Calculated properties

crystal; symmetry; system; functional; remark; result
am-InGaZnO4; -; "Ga atom (bonded to 5 O; to 6 O without the defect; 2.26 Å from the defect) at an O vacancy holding two H (charge +2; as one H on metal and a hydroxyl; the missing O was bonded to 2 In, 1 Ga and 1 Zn; nearest metals In at 2.0 Å, Zn at 2.1 Å, Ga at 2.3 Å, In at 2.8 Å and Zn at 3.2 Å)"; HSE06 on r²SCAN geometries; "such values missed their lab check; a learned potential made the glass"; ⁷¹Ga quadrupole coupling constant (C_Q) 19.5 MHz
gas-phase dissociation MoCl(OEt) → Mo(OEt) + Cl; -; -; B2GP-PLYP-D3(BJ)//ωB97X-D3(BJ); not checked against measurements; bond strength (BDE, 0 K) 4.38 eV
Si-H bond oxidation by H2O2 in water (SiGe cluster model Si(GeH3)(SiH3)(OH)-H); -; 3 further explicit waters, etchant at 1 mol/L, a second alternative to the lowest path found, one-step oxidation; PBE0-D3(BJ)/SMD//B3LYP-D4; this method missed its lab check; overall free-energy barrier ΔG‡ (25 °C, largest climb from the reactants or any earlier minimum) 126.0 kJ/mol
the reaction 2 Co(iPr-amd)2(g) + 9 Al(N(CH3)2)3(g) → Co2Al9(s) + 17 CH3CHCH2(g) + 35 HCN(g) + 93/2 H2(g); -; iPr-amd: N,N'-diisopropylacetamidinate; rev-vdW-DF2; this method missed its lab check, putting depositions too far uphill; "electronic reaction energy ΔEr 81.55 eV; free energy change of the reaction at 200 °C, 1 bar of each gas 6.95 eV; free energy change of the reaction at 300 °C, 1 bar of each gas -5.78 eV; free energy change of the reaction at 400 °C, 1 bar of each gas -18.57 eV"
amorphous SiO2 with 4.1 OH per nm²; -; "reaction O-H* + HfCpCl3 → O-Hf(C5H5)Cl2* + HCl (HfCpCl3 = trichloro(cyclopentadienyl)hafnium) at a full inhibitor layer of (dimethylamino)trimethylsilane (bound by SiMe3(NMe2) + H* → SiC3H9* + C2H7N; 2.8 per nm²), 1.45 nm² cell, gas at 10 Pa"; transition-state theory on rev-vdW-DF2//r²SCAN+rVV10; "not checked against measurements; one patch of a glass that a learned potential made; the slab has a lower form; with estimated vibrations"; "lg(r_net / s⁻¹) per site, competing pathways excluded, T = 150 °C -23.1; lg(r_net / s⁻¹) per site, competing pathways excluded, T = 250 °C -19.2; lg(r_net / s⁻¹) per site, competing pathways excluded, T = 350 °C -16.5"
gas-phase reaction CuFCl⁻ → CuF + Cl⁻; -; -; ωB97M-V//ωB97X-D3(BJ); not checked against measurements; dissociation energy at 0 K 3.12 eV
Ni substitution for Si at the Σ11 (113)[1-10] symmetric tilt GB in fluorite CoSi2; -; substituting for Si 1.5 Å from the boundary plane, one solute atom per 0.94 nm²; r2SCAN; not checked against measurements; E_seg vs. substitutional solute in bulk CoSi2 (E_seg < 0: segregation favored) -0.90 eV
pair of bare W(110) and, as its reference, amorphous SiO2 with 4.1 OH/nm²; -; "initial uptake of HfI4 after the inhibitor aniline (100 Pa; a layer with a one-molecule gap in each cell wherever it stays), precursor at 10 Pa"; transition-state theory on optB88-vdW//r²SCAN+rVV10 (no better than guessing on published processes); "r2SCAN+rVV10 missed its lab check on sticking probabilities; first steps on ideal surfaces, not a film's selectivity; one patch of a glass that a learned potential made; the reference surface relaxed to a lower form; the slab has a lower form; this approach missed its lab check on selectivity; uptake on W(110) may be too high"; "log10 of the uptake rate ratio of W(110) to SiO2 at 150 °C 0.0; log10 of the uptake rate ratio of W(110) to SiO2 at 250 °C 0.0; log10 of the uptake rate ratio of W(110) to SiO2 at 350 °C 0.0"
the reaction Ti(cyclo[CCHCHCHCH])(N(CH3)2)3* → Ti(N(CH3)2)3* + cyclo[CCHCHCHCH]* on Al-terminated Al3Ti(110); -; -; harmonic transition-state theory on RPBE//rev-vdW-DF2; the barrier may be too low, as DFT didn't follow the whole path; "log10 of the forward rate constant in s⁻¹ at 200 °C 5.2; log10 of the forward rate constant in s⁻¹ at 300 °C 6.4; log10 of the forward rate constant in s⁻¹ at 400 °C 7.3; log10 of the reverse reaction rate per site in s⁻¹ at unit coverages and 300 °C 1.5"
free pair of neutral sulfur and iodine atoms; -; lowest electronic state found; scalar-relativistic r²SCAN; -; "energy of the second-lowest electron configuration found relative to the lowest at r = 0.25 Å 0.86 eV; energy of the second-lowest electron configuration found relative to the lowest at r = 0.35 Å 0.35 eV; energy of the second-lowest electron configuration found relative to the lowest at r = 0.4 Å 0.40 eV; energy of the second-lowest electron configuration found relative to the lowest at r = 0.45 Å 0.75 eV; energy of the second-lowest electron configuration found relative to the lowest at r = 0.5 Å 0.37 eV; energy of the second-lowest electron configuration found relative to the lowest at r = 0.7 Å 0.30 eV"
electron-impact cracking of ClO2F gas to ClO2⁺ + F + 2e⁻; -; -; ωB97M-V//ωB97X-D3(BJ); not checked against measurements; thermochemical threshold at 0 K 12.67 eV
dissociative electron capture by gaseous WO2Cl2 to give WO2Cl⁻ and atomic chlorine; -; -; PBE0-D3(BJ)//ωB97X-D3(BJ); not checked against measurements; thermochemical threshold at 0 K 2.17 eV
SiI3OH on Si-terminated tetragonal MoSi2(112); -; -; rev-vdW-DF2; this method missed its lab check on binding energies; "G_ads (harmonic), 10 Pa, 200 °C 0.59 eV; G_ads (harmonic), 10 Pa, 300 °C 0.88 eV; G_ads (harmonic), 10 Pa, 400 °C 1.16 eV"
monoclinic As2Se3; C2/m; interstitial Ni (Ni_i); HSE06; "a lower state may be missing; less sure for a partly filled d or f shell; this method missed its lab check"; "charge-state transition level (+/2+) referenced to the VBM 0.40 eV; charge-state transition level (+/2+) under the CBM 0.62 eV; charge-state transition level (0/+) referenced to the VBM 0.86 eV; charge-state transition level (0/+) under the CBM 0.16 eV"
SiH(OH)-Si bond cleavage on model Si(100) (edge of a Si10 cage, H caps, etchant: F⁻, solvent: water); -; 3 further explicit waters, etchant at 1 mol/L, associative path; PBE0-D3(BJ)/SMD//B3LYP-D4; this method missed its lab check; "overall free-energy barrier ΔG‡ (25 °C, largest climb from the reactants or any earlier minimum) 57.1 kJ/mol; log10 of the Eyring rate constant per bond (s⁻¹) at 25 °C and 1 M etchant 2.8"
clean (110)-oriented GaAs surface; -; "C atom (bonded to O and 2 C; one of 2 alike) of intact adsorbed acetylacetone (enol), coverage 0.74 per nm²"; r²SCAN ΔSCF on r²SCAN+rVV10 geometries; not checked against measurements; initial-state part of the C 1s shift (relative to C bonded to O and 2 C in gaseous Hacac, 1.25, 1.43 and 1.50 Å from its heavy neighbours) 1.74 eV